Q: What does r²SCAN give for the (0001) surface of Sr3CrN3 (space group P63/m) (ending in Sr3CrN3 over Sr3CrN3)?
A: The scalar surface stress ½ Tr f (positive if tensile) is 1.3 N/m.

Task: estimate the r²SCAN result for a (100) slab of W3P (space group I-42m, tetragonal) (outermost layer W, subsurface P, 2 W and 2 W).
Answer: scalar surface stress ½ Tr f (positive if tensile) -0.4 N/m

Task: estimate the r²SCAN result for a (001) slab of Mo3CoB3 (space group Cmcm, orthorhombic) (outermost layer half a plane of Co, subsurface MoB).
Answer: scalar surface stress ½ Tr f (positive if tensile) 3.5 N/m

Q: What does r²SCAN give for a (110) slab of LaMgNi4 (space group F-43m, cubic) (outermost layer half a plane of Ni, subsurface LaMgNi2)?
A: The scalar surface stress ½ Tr f (positive if tensile) is 1.9 N/m.

Q: What does r²SCAN give for a (010) slab of MgZn2Se3 (space group Cc, monoclinic) (outermost layer MgZnSe2, subsurface Zn2Se2)?
A: The scalar surface stress ½ Tr f (positive if tensile) is 0.2 N/m.

Task: estimate the r²SCAN result for a (110) slab of Sc3AlO (space group Pm-3m, cubic) (outermost layer half a plane of Sc, subsurface ScAlO).
Answer: scalar surface stress ½ Tr f (positive if tensile) 1.5 N/m

Task: estimate the r²SCAN result for a (100) slab of OsSbS (space group P21/c, monoclinic) (outermost layer S, subsurface Os).
Answer: scalar surface stress ½ Tr f (positive if tensile) -0.5 N/m

Q: What does r²SCAN give for the (110) surface of Co4N (space group Pm-3m) (ending in half a plane of Co2N over 2 Co)?
A: The scalar surface stress ½ Tr f (positive if tensile) is 1.6 N/m.